{"compound": "Al8As7P", "space_group": "P3m1", "method": "RPBE", "remark": "doubtful: it includes the strain energy of another functional's geometry", "ΔE_mix vs. P63mc AlAs and P63mc AlP [meV/atom]": 2.882}
{"compound": "ordered AlAs₀.₅P₀.₅", "space_group": "Pmc2₁, no. 26", "method": "PBEsol", "ΔE_mix vs. P63mc AlAs and P63mc AlP [meV/atom]": 3.950}